Q: What does B2GP-PLYP-D3(BJ)//ωB97X-D3(BJ) give for the process CHF2CF2CH2F(g) + e⁻ → CHF2CF2CHF(g) + H⁺(g) + 2e⁻ (parent molecule: 1,1,2,2,3-pentafluoropropane) (remark: this method's mean absolute error is over its lab check's limit)?
A: The thermochemical threshold at 0 K is 17.79 eV.

Task: estimate the CCSD(T)//ωB97X-D3(BJ) result for dissociative electron attachment to gas-phase GaCl2(AsH3) yielding GaCl(AsH3)⁻ + Cl (remark: not checked against measurements).
Answer: thermochemical threshold at 0 K 1.95 eV

Task: estimate the transition-state theory on optB88-vdW//r2SCAN+rVV10 result for the reaction W(CO)6 → W(CO)5* + CO at a full inhibitor layer of (dimethylamino)trimethylsilane (bound by SiMe3(NMe2) + H* → SiC3H9* + C2H7N; 2.7 per nm²) on amorphous Al2O3 with 7.2 OH/nm² (10 Pa gas pressure, 1.11 nm² cell) (remark: not checked against measurements; one patch of a glass that a learned potential made; the slab has a lower form; with estimated vibrations).
Answer: Arrhenius activation energy Ea with the adsorbed state as initial state, T = 250 °C 2.96 eV, log10 k_fwd (k_fwd in s⁻¹, adsorbed reactant) at 250 °C -16.3, log10 kr (reverse reaction, kr in s⁻¹) at 250 °C 10.3 and log10 of the reaction probability at 250 °C -25.9

Q: What does r2SCAN-D4/SMD//B3LYP-D4 give for the aqueous cleavage of the Si-O bond of Si(OSiH3)2Cl-OSiH3 (a cluster model of SiO2) by F⁻ (3 further explicit waters, etchant at 1 mol/L, associative path) (remark: this method missed its lab check; a lower path may exist)?
A: The Gibbs energy of activation at 25 °C taken as the largest increase from the reactants or any preceding minimum is 82.3 kJ mol⁻¹ and the per-bond log10 TST rate (rate in s⁻¹) for 1 M etchant at T = 25 °C is -1.6.

Task: estimate the ωB97M-V//ωB97X-D3(BJ) result for gaseous Mg(OH)(OEt) (name: ethoxo(hydroxo)magnesium).
Answer: O 2p contribution to the hole orbital after ionisation without geometry relaxation 72 %, H 1s contribution to the hole orbital after ionisation without geometry relaxation 18 %, C 2p contribution to the hole orbital after ionisation without geometry relaxation 7 % and root-mean-square orbital radius r_rms of the electron removed by vertical ionization 1.4 Å

Task: estimate the CCSD(T)//ωB97X-D3(BJ) result for the gas-phase insertion SiH(CH3)3 + SiH2 → CH3SiH2SiH(CH3)CH3 (remark: the same calculation in ωB97M-V missed its lab check on activation energies).
Answer: activation enthalpy at 298 K relative to the separated reactants on the singlet surface 47.0 kJ mol⁻¹

Q: What does PBEsol on HSE06 geometries give for zinc on the gallium site in monoclinic InGaZnO4 (indium gallium zinc oxide) [P2/m] (Ga and Zn ordered in rows, charge 0, spin 1/2, about Cs symmetry, nucleus: O with 3 Zn at 1.98 to 1.99 Å and 1 Ga at 2.00 Å, 2.62 Å from the atom with the most spin)?
A: The ¹⁷O isotropic hyperfine coupling constant is -3.84 MHz, the anisotropic ¹⁷O hyperfine coupling constant b (A∥ = a + 2b) is -13.4 MHz, the ¹⁷O nuclear quadrupole coupling e²Qq/h is -1.84 MHz and the atomic spin population (Voronoi partitioning) is 0.081 electrons.

Task: estimate the r2SCAN-D4/SMD//B3LYP-D4 with no outer waters and a literature proton hydration energy result for the aqueous equilibrium [AlF2(H2O)4]⁺ ⇌ [AlF2(OH)(H2O)3] + H⁺ (remark: the same calculation in ωB97M-V/SMD missed its lab check; the method's mean absolute error on like measurements is 4.0 log units).
Answer: ionisation constant pKa at 25 °C 5.8

Q: What does HSE06 (partly with r2SCAN force constants) + T-matrix and Boltzmann transport give for Sn on P's site in zinc-blende AlP [F-43m] (charge -1, no free-carrier scattering, 1e20 defects/cm³) (remark: the same calculation in r2SCAN missed its lab check on dopants that give free carriers; the defect's scattering is probably a little low)?
A: The κ_lat(200 K) is 58.2 W/m-K, the κ_lat(400 K) is 34.2 W/m-K and the κ_lat(600 K) is 24.7 W/m-K.

Q: What does optB88-vdW//r2SCAN+rVV10 give for the reaction Ru(tmm)(CO)3 → Ru(tmm)(CO)2* + CO (Ru(tmm)(CO)3 = tricarbonyl(trimethylenemethane)ruthenium) at a full inhibitor layer of acetylacetone (enol) (bound by Hacac + NH2* → C5H7O2* + NH3; 3.4 per nm²), less one molecule per cell, on amorphous Si3N4 with 4.3×10¹⁴ cm⁻² NH2 and 4.3×10¹⁴ cm⁻² NH (in-plane cell area 1.16 nm²) (remark: not checked against measurements; from a constrained structure, not a true saddle; its edge-sharing tetrahedra may be unusually reactive; one patch of a glass that a learned potential made; the slab has a lower form)?
A: The apparent barrier (transition state vs. separated reactants) is 0.92 eV, the activation energy Ea referenced to the adsorbed state is 1.83 eV and the transition-state energy difference between the inhibited and uninhibited surfaces (inhibited − uninhibited, each at its best site) is 0.22 eV.

Task: estimate the r2SCAN+rVV10 result for wurtzite Ga0.75Sc0.25N with Al on 33.3% of the cation sites (stress-free, one quasi-random Ga20Al16Sc12N48 cell).
Answer: average Born effective charge of N perpendicular to the c axis -2.74 e and Z*33(N), mean, with axis 3 along c -2.89 e

Task: estimate the scalar-relativistic Hartree-Fock result for an isolated pair of neutral F and Ca atoms (lowest electronic state found, relative to the separate atoms) (remark: not checked against measurements).
Answer: interatomic potential at 1.5 Å -0.157 eV and interatomic potential at 1.6 Å -2.059 eV

Q: What does RPBE//rev-vdW-DF2 give for *RhCl(CO)2 → *Rh(CO)2 + *Cl on Rh(111) predosed with hydrogen to 6.0 atoms nm⁻² (slab cell with a surface area of 1.01 nm²)?
A: The forward activation barrier from the adsorbed reactant is 0.22 eV, the ETS relative to the gas-phase reactant is -1.46 eV and the difference in gas-referenced transition-state energy between the covered and clean surfaces (covered − clean) is 0.27 eV.

Task: estimate the ωB97X-D3(BJ) result for an intermediate in the gas-phase ligand-exchange reaction ZrCl4 + Al(C2H5)3 → Zr(C2H5)Cl3 + Al(C2H5)2Cl (singlet state, old and new bonds both present).
Answer: Al-Cl internuclear distance for the bond formed in going from reactants to products 2.24 Å and aluminum-chlorine bond order from Mayer analysis for the bond that the reaction forms 0.72

Task: estimate the transition-state theory on ωB97M(2)//PBE0-D3(BJ) with Lindemann falloff result for the gas-phase reaction Al(CH3CH(CH2)CH3)2F → AlH(CH3CH(CH2)CH3)F + CH3C(CH2)CH3 (remark: the same calculation in ωB97M-V missed its lab check on main-group rates).
Answer: log10 of the rate constant in s⁻¹ at 300 °C in 100 Pa of N2 1.5

Q: What does r2SCAN+rVV10 give for Fe on W's site in 2H-WS2 [P63/mmc]?
A: The local magnetic moment on the Fe atom in charge state 0, within its PAW sphere is 2.12 μ_B, the local magnetic moment on the Fe atom in charge state -1, within its PAW sphere is 2.38 μ_B, the local magnetic moment on the Fe atom in charge state -2, within its PAW sphere is 2.69 μ_B and the local magnetic moment on the Fe atom in charge state -3, within its PAW sphere is 3.36 μ_B.